Simulation summary

At the r²SCAN-D4//PBE0-D3(BJ) level, gaseous RuF5 shows a ΔE(BS doublet − quartet) of 60.0 kJ/mol.
According to ωB97M(2)//PBE0-D3(BJ), gaseous TaF2 (remark: a ground state's spin is unsure) has a ΔE(BS doublet − quartet) of 17.1 kJ/mol.
At the PBE0-D3(BJ) level, gaseous RhCl2 shows a ΔE(BS doublet − quartet) of 33.1 kJ/mol.
According to r²SCAN-D4//PBE0-D3(BJ), gaseous CoCl2(PH3) has a ΔE(BS doublet − quartet) of 24.1 kJ/mol.
According to ωB97M(2)//PBE0-D3(BJ), gaseous WI3 has a ΔE(BS doublet − quartet) of 59.1 kJ/mol.
At the ωB97M(2)//PBE0-D3(BJ) level, gaseous RhF6 shows an energy of the broken-symmetry doublet relative to the quartet of 42.1 kJ/mol.
According to ωB97M-V//PBE0-D3(BJ), gaseous CrBr3 has a ΔE(BS doublet − quartet) of 93.7 kJ/mol.
At the ωB97M(2)//PBE0-D3(BJ) level, gaseous Mo(iPr-amd)3 (iPr-amd: N,N'-diisopropylacetamidinato) shows a ΔE(BS doublet − quartet) of 85.9 kJ/mol.
At the ωB97M(2)//PBE0-D3(BJ) level, gaseous CrF3 shows a ΔE(BS doublet − quartet) of 80.4 kJ/mol.
According to ωB97M-V//PBE0-D3(BJ), gaseous CoCl2(NHMe2) has a ΔE(BS doublet − quartet) of 70.8 kJ/mol.
According to ωB97M(2)//PBE0-D3(BJ), gaseous WOCl has an energy of the broken-symmetry doublet relative to the quartet of 51.5 kJ/mol.
According to ωB97M(2)//PBE0-D3(BJ), gaseous CoCl2(NMe3) has a ΔE(BS doublet − quartet) of 64.6 kJ/mol.